NiWN2 [P63/mmc], neutral N vacancy | DFT-r2SCAN | change in total cell magnetization due to one vacancy 0.74 μ_B
spinel GaV2O4 [Fd-3m] | DFT-r2SCAN | shear modulus 76 GPa | E 204 GPa
Rb32AcTi7O31F [P1, triclinic] | DFT-r2SCAN | shear modulus 11 GPa | E 31 GPa
Zr3TaC4 [Pm-3m], (100) surface | DFT-r2SCAN (remark: on the ZrTaC2 side of (100), N next to Ta, H to C and Ta) | r2SCAN E_act for NH3_ads dissociation 0.92 eV | ΔE‡_diss from NH3(g) (r²SCAN) 0.08 eV | NH3 dissociation TS energy (r2SCAN) 0.08 eV